DFT results

r2SCAN+rVV10 gives HgAg₂Cs₂Cl₆ (R3̄m) a theoretical SOC-corrected minimum direct gap of 1.27 eV.